Calculated properties

DD-PBE0 on HSE06 geometries predicts that the (Zr_In + F_i) complex in bixbyite In2O3 (Ia-3) (charge +1, spin 1/2, on the In site with 6 O at a mean 2.19 Å, about C1 symmetry, nucleus: In with 6 O at 2.11 to 2.24 Å, 4.62 Å from the atom with the most spin) (remark: a lower, rearranged state exists) has a quadrupolar coupling constant C_Q of ¹¹⁵In of 106 MHz and an atomic spin population (Voronoi partitioning) of 0.000 electrons.